DFT results

Task: estimate the PBEsol result for Hf$_3$Zn$_2$Ga in P4/mmm.
Answer: ρ × λ parallel to the c axis 24.46 10⁻¹⁶ Ω m²

Q: What does SevenNet-l3i5+D3(BJ) (machine-learned potential) give for Ga$_4$SnBi$_2$Se in I-42m?
A: The C$_{44}$ is 4.73 GPa, the Poisson's ratio (Hill) is 0.428, the aggregate compressional wave velocity V$_P$ is 2.870 km s⁻¹, the transverse acoustic velocity v$_T$ in polycrystalline form is 1.019 km s⁻¹ and the elastic-constant Debye temperature T$_D$ is 111.4 K.

Task: estimate the HSE12s+SOC result for AgIr$_7$ in P4/mmm (-0.5% equibiaxial strain in (110)).
Answer: atomic volume 14 A^3/atom

Task: estimate the r2SCAN result for Cu$_2$ZnSiS$_2$Se$_2$ in Fmm2.
Answer: lowest zone-centre optic mode frequency (negative when imaginary) 72.17 cm⁻¹

Task: estimate the HSE12 result for V$_{10}$CuAg in C2/m (remark: doubtful: the cell and its end members may not have kept one structure).
Answer: V$_5$Ag–V$_5$Cu mixing energy (Cmmm endmembers as reference) 5.836 meV/atom

Task: estimate the PET-OMAD-S (machine-learned potential) result for MgIn$_2$GeN$_4$ in I-42m.
Answer: C$_{44}$ 88.02 GPa, Poisson's ratio (Hill) 0.310, aggregate compressional wave velocity V$_P$ 6.136 km s⁻¹, transverse acoustic velocity v$_T$ in polycrystalline form 3.219 km s⁻¹ and elastic-constant Debye temperature T$_D$ 449.1 K

Task: estimate the PBEsol result for Y$_2$Fe$_2$CSi$_2$ in C2/m (external pressure of 6 GPa).
Answer: lowest zone-centre optic mode frequency (negative when imaginary) 156.9 cm⁻¹

Q: What does PET-OMAD-S (machine-learned potential) give for BeCd$_2$S$_2$Se in I-4m2?
A: The bulk modulus K is 65 GPa.